Q: What does r2SCAN+rVV10 give for trigonal Cs2 In3 Pd4 [P-3m1]?
A: The magnetic moment per atom is 0.00 μ_B/atom.

Q: What does PBE give for cubic La1 Pt1 [Fm-3m]?
A: The formation enthalpy is -1.13 eV per atom.
Experiment gives La1 Pt1 (Cmcm) a formation enthalpy of -199 kJ/mol (298 K, high temperature calorimetry).

Q: What does RPBE give for the (001) surface of Ni2Ir2Pt [I4/mmm]?
A: The N adsorption energy (RPBE) is -0.18 eV, the O adsorption energy (RPBE) is 0.44 eV and the difference in energy of adsorption (N minus O) at the GGA-RPBE level is -0.62 eV.

Task: estimate the r2SCAN+U result for monoclinic K1 Mn2 O4 [C2/m].
Answer: largest site-resolved magnetic moment 3.35 μ_B and saturation magnetic polarisation J_s 0.86 T

Task: estimate the VASP (PBEsol) result for InP containing 1.2×10¹⁵ mercury atoms per cm³ and subjected to +0.52% strain.
Answer: E_B 49.8 meV, root mean square (RMS) radius 2.19 nm and temperature at which carriers freeze out 91.7 K

Q: What does PBE hop and exchange barriers with kinetic Monte Carlo give for the Cu overlayer formed on Rh(100) at T = 330 K and F = 0.05 ML s⁻¹?
A: The atoms entering the seed layer via the exchange mechanism is 0.0 %.

Q: What does r²SCAN give for trigonal Mg1 Nb2 O9 Sr3 [P-3c1]?
A: The magnetic moment per atom is 0.00 μ_B/atom.

Q: What does r2SCAN+rVV10 give for beta-LiPb (face: (1 0 0))?
A: The average surface energy γ_avg of the Wulff particle is 0.58 J m-2, the degree of flatness of the equilibrium particle shape is 1, the degree of elongation of the equilibrium particle shape is 1, the sphericity of the Wulff shape is 0.97, the formation energy E_f of 5 nm NPs is -0.212 eV per atom and the {100} Wulff area fraction is 2 %.